First-principles data

Crystal; Symmetry; System; experimental value; Functional; Remark; Result
CdI2-type platinum(IV) selenide; -; -; a = 3.732, c = 5.072 Å (CdI2 type), density 9.53 g/cm³; PBE+D3(BJ); -; "a 3.773 Å; length of lattice vector c 4.810 Å; mass per unit volume 9.886 g/cm^3; mean NN distance 2.526 Å; d_min(Se–first shell) 2.526 Å; longest Se–X distance (X = first-shell neighbor) 2.526 Å"
indium sodium oxide InNaO; P4/mmm; under biaxial strain of -2.4% in the (001) plane; -; DFT (PBEsol); -; "a 3.267 Å; length of lattice vector c 4.453 Å; mass per unit volume 5.374 g/cm^3; mean NN distance 2.254 Å; d_min(O–first shell) 2.227 Å; longest O–X distance (X = first-shell neighbor) 2.310 Å"
BiSb3SeTe5; Cm; -2.4% biaxial strain in the (100) plane; -; PBE+D3(BJ); -; "a 20.45 Å; b-axis lattice constant 4.154 Å; length of lattice vector c 7.206 Å; mass per unit volume 7.054 g/cm^3; mean NN distance 2.957 Å; d_min(Sb–first shell) 2.808 Å"
ordered GaAs0.25Sb0.75; Amm2; -; -; DFT (PBEsol); -; "a 4.245 Å; b-axis lattice constant 8.491 Å; length of lattice vector c 12.01 Å; mass per unit volume 5.519 g/cm^3; mean NN distance 2.555 Å"
CSi3; R3m; under biaxial strain of +1.2% in the (0001) plane; -; DFT (PBE); -; "a 3.446 Å; length of lattice vector c 17.64 Å; mass per unit volume 2.643 g/cm^3; mean NN distance 2.041 Å; d_min(Si–first shell) 1.924 Å; longest Si–X distance (X = first-shell neighbor) 2.353 Å"
A-type yttrium(III) oxide; -; under biaxial strain of +1% in the (0001) plane; unstrained Y2O3 (cubic, Ia-3): density 5.03 g/cm³ (X-ray density); DFT (PBE); -; "a 3.705 Å; length of lattice vector c 5.834 Å; mass per unit volume 5.408 g/cm^3; mean NN distance 2.294 Å; d_min(Y–first shell) 2.220 Å; longest Y–X distance (X = first-shell neighbor) 2.590 Å"
MgCd2PAs; P3m1; +3.6% uniaxial strain along [11-20]; -; DFT (PBEsol); -; "a 4.198 Å; length of lattice vector c 6.763 Å; mass per unit volume 5.568 g/cm^3; mean NN distance 2.668 Å; d_min(Cd–first shell) 2.625 Å; longest Cd–X distance (X = first-shell neighbor) 3.105 Å"
Sb2O4Se; C2/m; 6 GPa; -; DFT (PBEsol); -; "a 8.916 Å; mass per unit volume 4.546 g/cm^3"
W3Hf5Si6Ge2; Pmm2; -; -; DFT (PBEsol); -; "a 3.210 Å; b-axis lattice constant 8.104 Å; length of lattice vector c 10.14 Å; mass per unit volume 11.07 g/cm^3; mean NN distance 2.636 Å; d_min(Ge–first shell) 2.598 Å"
thulium copper manganese phosphide Tm2Cu9Mn3P7; Pm; -; -; DFT (PBE); -; "a 9.511 Å; b-axis lattice constant 3.747 Å; length of lattice vector c 9.525 Å; conventional unit-cell parameter β 119.9 deg"
Pd3PtSe4S4; P-1; under biaxial strain of +3% in the (001) plane; -; DFT (PBEsol); -; "a 5.725 Å; b-axis lattice constant 5.855 Å; length of lattice vector c 7.032 Å; mass per unit volume 6.758 g/cm^3; mean NN distance 2.306 Å; d_min(S–first shell) 2.097 Å"
cadmium platinum fluoride CdPtF6; R-3m; -; -; DFT (PBEsol); doubtful; "a 8.513 Å; avg. NN distance at the Cd site (12 neighbors) 2.824 Å"